Simulation summary

| Compound | Space group | System | Theory | Remark | Result |
|---|---|---|---|---|---|
| CrSb3Se6S2 | No. 12 | - | HSE06 hybrid DFT | - | total magnetic moment per atom 0.2 Bohr magnetons per atom |
| Ba2SrTi3O9 | No. 38 | -4.5% biaxial (010) strain at constant perpendicular cell length | r2SCAN meta-GGA | - | average electron effective mass 0.57 m₀ |
| AgH4C2N3O2 | No. 14 | - | rVV10 | - | average electron effective mass 1.55 m₀ |
| C8H6N2O2Se4 | No. 2 | +0.8% (100) biaxial strain | mTASK | - | harmonic average of the effective mass of holes over crystal directions 0.631 m₀ |
| Fe7Cu | No. 225 | - | HSE12s | - | theoretical electronic band gap 0.0 eV |
| Pd5Ni4 | Immm | +2% uniaxial strain along [100], other dimensions held | DFT (PBEsol) | - | theoretical electronic band gap 0.0 eV |
| Rb2PbSn2Se4 | No. 12 | - | r2SCAN meta-GGA | - | formation energy from the elements -0.8 eV atom⁻¹ |
| VS2H | No. 160 | cell parameters taken from TaS2H | rMS-RPBEl | - | average electron effective mass 1.43 m₀ |
| CuSiS2Se | C2/m | - | r²SCAN+rVV10 | - | density of electronic states g(E) within roughly 0.2 eV on either side of the Fermi level 0.597 states/eV per atom |
| C4H5BrClN3 | No. 2 | - | HSE06+D3 | - | average electron effective mass 3.49 m₀ |
| L12 TiIr3 | Pm-3m | at 2 GPa | r2SCAN meta-GGA | - | density of electronic states g(E) within roughly 0.2 eV on either side of the Fermi level 0.650 states/eV per atom; average v_F 4.924 10⁵ m/s; Hill-averaged shear modulus G_H 189.4 GPa; Young's modulus (Voigt–Reuss–Hill average) 476.8 GPa; elastic stiffness coefficient c11 491.4 GPa; elastic stiffness coefficient c12 247.8 GPa |
| CrFe2Co | No. 119 | - | MACE-MPA-0 (machine-learned potential) | - | atomic volume 11 Å3/atom |
| Sc2Al | P63/mmc | +1% biaxial strain in the (10-10) plane | rSCAN | - | density of electronic states g(E) within roughly 0.2 eV on either side of the Fermi level 1.227 states/eV per atom |
| MgLuAg2 | No. 123 | - | DFT (PBEsol) | - | density of electronic states g(E) within roughly 0.2 eV on either side of the Fermi level 0.509 states/eV per atom; average v_F 6.641 10⁵ m/s; Hill-averaged shear modulus G_H 30.06 GPa; Young's modulus (Voigt–Reuss–Hill average) 79.49 GPa; elastic stiffness coefficient c11 92.44 GPa; elastic stiffness coefficient c12 62.04 GPa |
| CaAl2S4 | No. 97 | - | DFT (PBEsol) | doubtful | harmonic average of the effective mass of holes over crystal directions 1.090 m₀ |
| Zr2SnC MAX phase | - | - | r2SCAN meta-GGA | - | elastic stiffness coefficient c33 258.0 GPa; elastic stiffness coefficient c44 93.88 GPa; Voigt-Reuss-Hill Poisson ratio ν_VRH 0.233; longitudinal sound velocity v_l (polycrystalline) 5.977 km/s; polycrystalline shear wave velocity 3.526 km/s; θ_D from elastic constants 443.1 K |